DFT results

When MoF6 adsorbed on a full inhibitor layer of aniline (bound by aniline → C6H6N* + ½ H2; 2.6 per nm²) on bare (110) face of molybdenum (1.54 nm² cell) is calculated with r2SCAN+rVV10 (remark: the adsorbed precursor is ionized, so this holds only at about one per cell), the smallest separation between an F atom of the molecule and an H atom of an inhibitor is 1.75 Å, the Mo height of the precursor above the pristine layer's top heavy atom is 3.1 Å and the q<sub>Bader</sub> of the adsorbed molecule is -0.95 e.